Simulation summary

- Ti$_3$Al (#194): isotropic Eliashberg theory in r2SCAN isotropic Eliashberg T$_c$ (r2SCAN) 0.0 K
- NaSi3BO8 (P-1): r2SCAN+rVV10 shear modulus G 51 GPa, modulus of elasticity in tension 126 GPa
- Ca$_2$PbSnTe$_4$ (#123): HSE06 calculated smallest valence-to-conduction band separation at the same k-point 0.78 eV, crystallographic density D$_x$ 5.76 g cm⁻³, signed distance to the hull of all other phases (positive above) 6 meV atom⁻¹
- Sr$_4$Zr$_3$O$_{10}$ (#139): r²SCAN net magnetization 0.00 Bohr magnetons per atom
- CaSc2F8 (I-42m), (001) surface: r²SCAN surface energy 0.65 J m⁻²
- In$_2$Zr$_3$Te$_6$ (#12): r2SCAN+rVV10 ΔH$_f$ -0.81 eV/atom
- perovskite ErNiO$_3$ (#62): r²SCAN B$_0$ 208 GPa
- LaZrTa3O11 (P6322), start: HSE06: derived from G0W0@HSE06 G0W0 correction to the HSE06 band gap 0.77 eV
- Ca$_2$P$_2$O$_7$·2H$_2$O (#2): r2SCAN+rVV10 ΔH$_f$ -2.35 eV/atom
- Cs$_2$WS$_4$ (#62): r2SCAN+rVV10 shear modulus G 9 GPa, modulus of elasticity in tension 24 GPa
- CdBeS$_2$ (#122): GW (G0W0@HSE06) calculated bandgap energy 4.20 eV
- Mg$_2$Si$_5$N$_8$ (#9): r2SCAN+rVV10 net magnetization 0.00 Bohr magnetons per atom